Computed values

Fe4 Nb1 Pt5 [P4/mmm, tetragonal] was studied in r2SCAN meta-GGA, where its nearest-neighbour Fe–Pt distance equals 2.68 Å and its Nb–Nb nearest-neighbor distance equals 2.76 Å.